{"compound": "Cu2HfIn", "space_group": "Fm-3m", "system": "(211) surface", "method": "DFT (r2SCAN)", "work function [eV]": 3.98}
{"compound": "MnCuSb₂(011̄2)", "space_group": "No. 164", "method": "DFT (r2SCAN)", "work function [eV]": 4.64}
{"compound": "Co₂Al₂Si(112̄0)", "space_group": "No. 164", "system": "spin-unpolarized", "method": "DFT (r2SCAN)", "work function [eV]": 4.83}
{"compound": "ErNiSn₄(130)", "space_group": "No. 65", "system": "spin-unpolarized", "method": "DFT (r2SCAN)", "work function [eV]": 4.39}